Simulation summary

Task: estimate the DD-r2SCAN result for an Al-on-Ti substitution in rutile titanium dioxide (net spin 2 μB at charge +1 and 1 μB at charge 0) (remark: depends on the cell's size; from an extrapolated curve; such values missed their lab check).
Answer: ΔE_rel at q = +1, initial geometry q = 0 1.16 eV and mean number of phonons emitted (Huang–Rhys factor) on relaxing in charge state +1 from the charge 0 geometry 35

Task: estimate the r2SCAN result for an O vacancy with added F near the interface of monoclinic HfO2(001) on amorphous SiO2 (5.9 Å into the monoclinic HfO2 from interface 1) (remark: one site in one model; not checked against measurements).
Answer: passivation reaction energy (negative if exothermic) exchanging atoms with F2 molecules (Fermi level at mid-gap of monoclinic HfO2) -5.93 eV and passivation reaction energy (negative if exothermic) from HF, releasing 1/2 H2 (Fermi level at mid-gap of monoclinic HfO2) -3.12 eV

Task: estimate the PBEsol ΔSCF on r2SCAN+rVV10 geometries result for a surface Al atom (bonded to 3 N; 2.0 Å below the adsorbate-free surface's top heavy atom) beside intact adsorbed MoO2Cl2 on AlN (0001) face with adsorbed fluorine (F/top-layer Al atomic ratio = 0.75) (coverage 1.00 per nm²) (remark: its lab check passed, but had no case like this; the slab has an unscreened polarization field; the slab's own field lowers the top's lines by roughly 0.55 eV against the substrate's; its calibration, in a metal, may not carry over; a bond of the surface opens).
Answer: Al 2p3/2 BE (vs. E_vac of the adsorbate-free surface, one-point calibration to experiment) 80.57 eV

Task: estimate the r2SCAN on r2SCAN+rVV10 geometries result for a Ti atom (in Cl2Ti; bonded to 2 Cl, and to N of the surface) of the adsorbed product of the step TiCl3* → TiCl2* + Cl* (earlier: TiCl4 dissociates at its bond to Cl) on clean (100)-oriented TiN surface (coverage 0.86 per nm²) (remark: the product may have lower forms).
Answer: atoms-in-molecules (AIM) charge on Ti in the ground state 1.28 e, q_Bader(Ti) with the core hole (hole charge included) 1.02 e and adsorbate's uptake of Bader electrons in response to core ionisation (overstates the charge transfer) 1.21

Task: estimate the PBEsol result for a free-standing 2.2 nm thick (111) film of nickel (Ni) (space group No. 225) (11 atomic layers).
Answer: max. site magnetic moment 0.66 Bohr magnetons, lowest site magnetic moment (largest moment taken as positive) 0.61 Bohr magnetons and sum of local magnetic moments per 11-atom cell 6.96 Bohr magnetons

Task: estimate the DD-PBE0 on HSE06 geometries result for Ag on C's site in C (space group Fd-3m) (charge -1, spin 1, about C3v symmetry, nucleus: C with 3 C at 1.47 to 1.50 Å and 1 Ag at 1.90 Å, 1.9 Å from the atom with the most spin, mean of 3 alike).
Answer: isotropic ¹³C hyperfine coupling constant 25.0 MHz, ¹³C anisotropic hyperfine parameter b (A∥ = a + 2b) 21.5 MHz and site spin magnetisation (Voronoi-cell integration) 0.346 electrons

Q: What does HSE06 give for near-interfacial V_O defect containing 2 added H atoms, a-La2O3 on a-HfO2 (0.5 Å into the amorphous HfO2 from interface 1) (remark: one site in one model)?
A: The M_tot (spin) for charge state 0 is 0.00 Bohr magnetons.

Q: What does r2SCAN give for an O atom (bonded to 1 In and 2 Ga; 3.90 Å from the defect) at interstitial H (charge +1; as a hydroxyl; nearest metals Ga at 2.4 Å, Zn at 2.5 Å, Ga at 2.7 Å, Zn at 2.8 Å and In at 2.9 Å) in amorphous In-Ga-Zn oxide (In:Ga:Zn = 1:1:2) (remark: such values missed their lab check; a learned potential made the glass)?
A: The electric quadrupole coupling constant C_Q of the O-17 nucleus is 6.30 MHz and the asymmetry η_Q of the quadrupole coupling tensor is 0.43.